First-principles data

phosphosilicate glass (P/Si molar ratio 0.125, simulated as Si₃₂P₄O₇₄), reaction Si-O + H2 → Si-H + H-O of one molecule with one Si-O bond, representative scissile bond of 1.63 Å, attacked Si center 4-fold coordinated by O, departing O 2-fold by Si with a bond angle of 130° by PBE0-D3(BJ) on r2SCAN+rVV10 geometries (remark: not checked against measurements; the glass is a bond-switching model) => energy of the molecule beside the bond before it reacts (relative to the free gas and the empty glass) -0.14 eV
amorphous SiOCN with 11% H (modelled as Si40O40N18C10H14), reaction Si-N + H2 → Si-H + H-N of one molecule with one Si-N bond, at one 1.71 Å bond picked as typical, with the attacked Si bonded to 1 O and 3 N, and the leaving N to 3 Si at angles of 117° and 135° to the bond by rev-vdW-DF2 on r2SCAN+rVV10 geometries (remark: not checked against measurements; the glass is a bond-switching model) => energy of the molecule beside the bond before it reacts (relative to the free gas and the empty glass) 1.50 eV
a-SiO_x with x = 1.75 (simulation cell: Si₄₀O₇₀), reaction Si-Si + HF → Si-F + H-Si of one molecule with one Si-Si bond, at one representative 2.32 Å bond, attacked Si coordinated to 3 O and 1 Si, leaving Si coordinated to 2 O and 2 Si at 106°, 106° and 117° to that bond by r2SCAN on r2SCAN+rVV10 geometries (remark: not checked against measurements; the glass is a bond-switching model) => energy of the molecule beside the bond before it reacts (relative to the free gas and the empty glass) 0.08 eV
a-Si:H supercell of composition H₁₂Si₁₀₈ (hydrogen atomic fraction 10%), reaction Si-Si + H2 → Si-H + H-Si of one molecule with one Si-Si bond, representative site, bond length 2.36 Å, first shell of attacked Si: 4 Si, first shell of leaving Si: 4 Si at 88°, 102°, 111° to the bond by rev-vdW-DF2 on r2SCAN+rVV10 geometries (remark: not checked against measurements; a learned potential made the glass; some cells of the glass have a lower form) => energy of the molecule beside the bond before it reacts (relative to the free gas and the empty glass) 0.43 eV
glassy La₂Si₂O₇, reaction La-O + H2O → La-OH + H-O of one molecule with one La-O bond, one representative site: d(La–O) = 2.64 Å, attacked La neighbors 8 O, leaving O neighbors 1 Si + 3 La, ∠La–O–X = 94°, 98°, 113° from this bond by PBE0-D3(BJ) on r2SCAN+rVV10 geometries (remark: not checked against measurements; a learned potential made the glass; other bonds change too; the search is unsure in glasses with a metal) => energy of the molecule beside the bond before it reacts (relative to the free gas and the empty glass) -0.86 eV
H-containing amorphous SiBCN (8 at.% H, simulated as Si₂₈B₂₄N₅₄C₈H₁₀), reaction B-C + NH3 → B-NH2 + H-C of one molecule with one B-C bond, for one typical 1.55 Å bond joining the target B (neighbors: 2 N, 1 C) to the leaving C (neighbors: 2 B, 2 Si, angles to this bond 99°, 111° and 118°) by PBE0-D3(BJ) on r2SCAN+rVV10 geometries (remark: not checked against measurements; the glass is a bond-switching model; other bonds change too; this glass's gap and easiest reactions may be those of defects) => energy of the molecule beside the bond before it reacts (relative to the free gas and the empty glass) -1.36 eV
SiO₂ (amorphous, ordinary density, from bond switching), reaction Si-O + NH3 → Si-NH2 + H-O of one molecule with one Si-O bond, one scissile bond of 1.63 Å selected for a low-lying transition state, with 4 O around the target Si and 2 Si around the leaving O, whose other bond is at 131° to it by r2SCAN on r2SCAN+rVV10 geometries (remark: not checked against measurements; the glass is a bond-switching model) => energy of the molecule beside the bond before it reacts (relative to the free gas and the empty glass) -0.33 eV
amorphous hydrogenated silicon carbide (a-SiC:H) containing 42 at.% hydrogen (Si₄₀C₄₄H₆₀ model), reaction Si-CH3 + HCl → Si-Cl + CH4 of one molecule with one Si-CH3 bond, at one 1.89 Å bond picked for a low product, with the attacked Si bonded to 4 C, and the leaving C to 3 H and 1 Si at angles of 104°, 109° and 122° to the bond by r2SCAN+rVV10 (remark: not checked against measurements; the glass is a bond-switching model) => energy of the molecule beside the bond before it reacts (relative to the free gas and the empty glass) -0.34 eV
hydrogenated amorphous silicon carbon nitride (SiCN:H) with 39 at.% H (model composition Si₃₆N₂₂C₂₈H₅₄), reaction Si-C + H2O → Si-OH + H-C of one molecule with one Si-C bond, single site selected for a low product, r(Si–C) = 1.89 Å, 1 H + 1 N + 2 C on the attacked Si, 1 H + 3 Si on the leaving C, angles to the bond 90°/110°/146° by PBE0-D3(BJ) on r2SCAN+rVV10 geometries (remark: not checked against measurements; the glass is a bond-switching model) => energy of the molecule beside the bond before it reacts (relative to the free gas and the empty glass) -0.39 eV
amorphous hydrogenated silicon-rich nitride (SiN:H) with 13 atomic percent hydrogen (simulation cell Si₅₂N₅₆H₁₆), reaction Si-N + NH3 → Si-NH2 + H-N of one molecule with one Si-N bond, cleavage of one typical 1.71 Å bond between the attacked Si (bonded to 1 H, 3 N) and N (bonded to 3 Si, at 115° and 118° to the cleaved bond) by PBE0-D3(BJ) on r2SCAN+rVV10 geometries (remark: not checked against measurements; the glass is a bond-switching model; other bonds change too; includes a lasting rearrangement of the glass) => energy of the molecule beside the bond before it reacts (relative to the free gas and the empty glass) 0.49 eV
amorphous SiO₂ (OH/Si = 1/6, modeled as Si₃₆O₇₅H₆), reaction Si-O + HCl → Si-Cl + H-O of one molecule with one Si-O bond, representative scissile bond of 1.59 Å, attacked Si center 4-fold coordinated by O, departing O 2-fold by Si with a bond angle of 172° by r2SCAN on r2SCAN+rVV10 geometries (remark: not checked against measurements; the glass is a bond-switching model) => energy of the molecule beside the bond before it reacts (relative to the free gas and the empty glass) 0.40 eV
OSG (SiCOH) with one methyl group per three Si atoms (modeled as Si₃₀C₁₀O₅₅H₃₀), reaction Si-O + HF → Si-F + H-O of one molecule with one Si-O bond, one scissile bond of 1.63 Å selected for a low-lying transition state, with 4 O around the target Si and 2 Si around the leaving O, whose other bond is at 127° to it by rev-vdW-DF2 on r2SCAN+rVV10 geometries (remark: not checked against measurements; the glass is a bond-switching model) => energy of the molecule beside the bond before it reacts (relative to the free gas and the empty glass) -0.52 eV
carbon-doped oxide (SiCOH) with one CH3 per Si (amorphous Si₂₂C₂₂O₃₃H₆₆ model), reaction Si-O + HCl → Si-Cl + H-O of one molecule with one Si-O bond, for one reaction site picked to give a low-energy product, where O joining 2 Si at 128° is displaced from Si bonded to 3 O and 1 C, breaking a 1.65 Å bond by r2SCAN+rVV10 (remark: not checked against measurements; the glass is a bond-switching model) => energy of the molecule beside the bond before it reacts (relative to the free gas and the empty glass) -0.24 eV
glassy HfO₂, reaction Hf-O + NH3 → Hf-NH2 + H-O of one molecule with one Hf-O bond, one representative bond of length 2.2 Å between the attacked Hf (bound to 6 O) and the departing O (bound to 4 Hf, at 99°, 102° and 105° to the bond) by r2SCAN on r2SCAN+rVV10 geometries (remark: not checked against measurements; a learned potential made the glass; other bonds change too; the search is unsure in glasses with a metal) => energy of the molecule beside the bond before it reacts (relative to the free gas and the empty glass) -0.21 eV
borosilicate glass with four B to 15 Si (modelled as Si30B8O72), reaction B-O + H2O → B-OH + H-O of one molecule with one B-O bond, at one 1.36 Å bond picked as typical, with the attacked B bonded to 3 O, and the leaving O to 1 B and 1 Si at an angle of 125° to the bond by PBE0-D3(BJ) on r2SCAN+rVV10 geometries (remark: not checked against measurements; the glass is a bond-switching model) => energy of the molecule beside the bond before it reacts (relative to the free gas and the empty glass) -0.37 eV
glassy Ga₂O₃, reaction Ga-O + H2O → Ga-OH + H-O of one molecule with one Ga-O bond, a single typical 1.84 Å bond between the attacked Ga (bound to 5 O) and the leaving O (bound to 3 Ga, angles to the bond 99° and 129°) by rev-vdW-DF2 on r2SCAN+rVV10 geometries (remark: not checked against measurements; a learned potential made the glass; other bonds change too; the search is unsure in glasses with a metal) => energy of the molecule beside the bond before it reacts (relative to the free gas and the empty glass) -0.66 eV
a-C:H with a hydrogen content of 36 at.% (simulation cell C₉₆H₅₄), reaction C=C + H2O → C(OH)-CH of one molecule with one C=C bond, at one 1.33 Å bond picked as typical, with the attacked C bonded to 3 C, and the double bond's other C to 3 C at angles of 108° and 125° to the bond by r2SCAN on r2SCAN+rVV10 geometries (remark: not checked against measurements; the glass is a bond-switching model) => energy of the molecule beside the bond before it reacts (relative to the free gas and the empty glass) 0.04 eV
organosilicate glass (SiCOH) with two methyl groups to three Si (modelled as Si27C18O45H54), reaction Si-CH3 + H2O → Si-OH + CH4 of one molecule with one Si-CH3 bond, at one 1.83 Å bond picked as typical, with the attacked Si bonded to 3 O and 1 C, and the leaving C to 3 H and 1 Si at angles of 108°, 111° and 113° to the bond by r2SCAN on r2SCAN+rVV10 geometries (remark: not checked against measurements; the glass is a bond-switching model) => energy of the molecule beside the bond before it reacts (relative to the free gas and the empty glass) -0.30 eV
amorphous Y2Si2O7, reaction Si-O + H2O → Si-OH + H-O of one molecule with one Si-O bond, at one 1.66 Å bond picked as typical, with the attacked Si bonded to 4 O, and the leaving O to 1 Si and 2 Y at angles of 99° and 126° to the bond by PBE0-D3(BJ) on r2SCAN+rVV10 geometries (remark: not checked against measurements; a learned potential made the glass; other bonds change too; the search is unsure in glasses with a metal) => energy of the molecule beside the bond before it reacts (relative to the free gas and the empty glass) 0.70 eV
fluorinated silicate glass (SiOF) containing 7 at.% F (Si₃₆F₈O₆₈ cell), reaction Si-O + HCl → Si-Cl + H-O of one molecule with one Si-O bond, at one 1.62 Å bond picked for a low product, with the attacked Si bonded to 1 F and 3 O, and the leaving O to 2 Si at an angle of 135° to the bond by r2SCAN+rVV10 (remark: not checked against measurements; the glass is a bond-switching model) => energy of the molecule beside the bond before it reacts (relative to the free gas and the empty glass) -0.40 eV
bridged organosilica glass (SiCOH) with 25% CH₂ and 75% O bridges (simulated as Si₃₂C₁₆O₄₈H₃₂), reaction Si-C + H2 → Si-H + H-C of one molecule with one Si-C bond, site selected as typical, Si–C distance 1.88 Å, first shell of 2 O and 2 C for the attacked Si, 2 H and 2 Si for the leaving C, Si–C–neighbor angles 107°, 108°, 118° by r2SCAN on r2SCAN+rVV10 geometries (remark: not checked against measurements; the glass is a bond-switching model) => energy of the molecule beside the bond before it reacts (relative to the free gas and the empty glass) -0.03 eV
glassy Al₂SiO₅, reaction Si-O + HF → Si-F + H-O of one molecule with one Si-O bond, at a representative 1.7 Å Si–O bond, with the attacked Si coordinated by 4 O, and the leaving O by 2 Si and 1 Al at 92° and 139° to that bond by r2SCAN on r2SCAN+rVV10 geometries (remark: not checked against measurements; a learned potential made the glass; other bonds change too; the search is unsure in glasses with a metal; includes a lasting rearrangement of the glass) => energy of the molecule beside the bond before it reacts (relative to the free gas and the empty glass) -0.17 eV
amorphous ZrSiO4, reaction Zr-O + H2O → Zr-OH + H-O of one molecule with one Zr-O bond, at one 2.02 Å bond picked for a low product, with the attacked Zr bonded to 6 O, and the leaving O to 3 Zr at angles of 92° and 159° to the bond by PBE0-D3(BJ) on r2SCAN+rVV10 geometries (remark: not checked against measurements; a learned potential made the glass; other bonds change too; the search is unsure in glasses with a metal) => energy of the molecule beside the bond before it reacts (relative to the free gas and the empty glass) -1.12 eV
glassy Hf₂Si₂O₅N₂, reaction Si-N + NH3 → Si-NH2 + H-N of one molecule with one Si-N bond, cleavage of one typical 1.69 Å bond between the attacked Si (bonded to 2 O, 2 N) and N (bonded to 3 Si, at 120° and 151° to the cleaved bond) by PBE0-D3(BJ) on r2SCAN+rVV10 geometries (remark: not checked against measurements; a learned potential made the glass; other bonds change too; the search is unsure in glasses with a metal) => energy of the molecule beside the bond before it reacts (relative to the free gas and the empty glass) -1.64 eV